Simulation summary

1. beta-gallium(III) oxide, bromine-on-oxygen substitution (Br(O)), 3-fold O site (2 Ga_oct neighbors), q = +1, no phonon-carrier scattering, isotropic average: r²SCAN + T-matrix and Boltzmann transport (remark: this method missed its lab check on dopants that give free carriers; the defect's scattering is probably a little low) threshold defect concentration (lowering the lattice thermal conductivity at 300 K by 10%) 4.2e+19 cm⁻³, threshold defect concentration (lowering the lattice thermal conductivity at 300 K by 50%) 7.7e+20 cm⁻³